RbMo3S3 (P63/m, No. 176), Cs-for-Rb substitution, 1 in 4
functional: PET-OMat-S (machine-learned potential)
energy of substitution: -0.1 eV

TiNi5Si (P4/mmm, No. 123), Co-for-Ni substitution (12-fold site), 1 in 20
functional: DFT-PBEsol
energy of substitution: 0.0 eV